DFT results

## Ni2TiSi6 (No. 164), -2% isotropic strain within the (0001) plane
r²SCAN results
strain normal to the (0001) plane: 1.142 %

## Al6AuCuLa6Si4 (No. 189), +3% isotropic strain within the (0001) plane
r²SCAN results
strain normal to the (0001) plane: -2.172 %

## ordered SnS1.2Te0.8 (No. 156), +1.6% isotropic strain within the (0001) plane
r2SCAN+D3(BJ) results
strain normal to the (0001) plane: -1.700 %

## AlNiLa (No. 189), +1.6% isotropic strain within the (0001) plane
r²SCAN results
strain normal to the (0001) plane: -1.717 %

## In2Sn7 (P-31m), +1% biaxial strain in the (0001) plane
r²SCAN results
strain normal to the (0001) plane: -0.746 %

## ordered In0.625Ga0.375Se0.875S0.125 (No. 156), +1.6% isotropic strain within the (0001) plane
HSE06+D3 results
strain normal to the (0001) plane: -0.741 %

## Au4In3Sb3 (P3m1), -2% biaxial strain in the (0001) plane
r²SCAN results
strain normal to the (0001) plane: 2.487 %

## W3TaS5Te3 (No. 156), -1.5% isotropic strain within the (0001) plane
r2SCAN+D3(BJ) results
strain normal to the (0001) plane: 0.519 %

## AuIrBa2 (No. 160), +2.4% isotropic strain within the (0001) plane
r²SCAN results
strain normal to the (0001) plane: -1.199 %

## Ag2CeN2 (P-3m1), +1.2% biaxial strain in the (0001) plane
r²SCAN results
strain normal to the (0001) plane: -1.748 %

## Cr3MnSe8 (R-3m), -3% biaxial strain in the (0001) plane
rev-vdW-DF2 results
strain normal to the (0001) plane: 3.584 %

## ordered Si1.5Sn0.5C (No. 156), +1.5% isotropic strain within the (0001) plane
r²SCAN results
strain normal to the (0001) plane: -0.452 %

## CrCdKBr6 (No. 149), +1% isotropic strain within the (0001) plane
HSE06 results
strain normal to the (0001) plane: -1.224 %

## MoTa4SSe9 (No. 160), +2.4% isotropic strain within the (0001) plane
r2SCAN+rVV10 results
strain normal to the (0001) plane: -0.959 %

## Cu2GaAlO4 (P-3m1), +1.6% biaxial strain in the (0001) plane
r²SCAN results
strain normal to the (0001) plane: -0.585 %

## ordered Cs1.5Rb1.5Bi (No. 156), -1.6% isotropic strain within the (0001) plane
HSE06 results
strain normal to the (0001) plane: 0.658 %

## Ta2NbN3 (P-6), -0.75% biaxial strain in the (0001) plane
r²SCAN results
strain normal to the (0001) plane: 0.384 %

## Cr2MnSiSe6 (No. 146), -1% isotropic strain within the (0001) plane
HSE06 results
strain normal to the (0001) plane: 0.842 %

## Ni6Pt2LaCaB2 (No. 191), +2% isotropic strain within the (0001) plane
r²SCAN results
strain normal to the (0001) plane: -1.270 %

## C40 TaSi2 (P6422), +1.5% biaxial strain in the (0001) plane
r²SCAN results
strain normal to the (0001) plane: -0.488 %

## ZnNb4C2As (No. 187), -0.75% isotropic strain within the (0001) plane
r²SCAN results
strain normal to the (0001) plane: 0.711 %

## V5Ge3 (No. 193), +3% isotropic strain within the (0001) plane
r²SCAN results
remark: doubtful
strain normal to the (0001) plane: -0.522 %

## ordered In0.5Al0.5S0.25Te0.75 (No. 156), +1% isotropic strain within the (0001) plane
HSE06+D3 results
strain normal to the (0001) plane: -0.709 %

## Zr5Ge3 (No. 193), +1% isotropic strain within the (0001) plane
r²SCAN results
strain normal to the (0001) plane: -0.420 %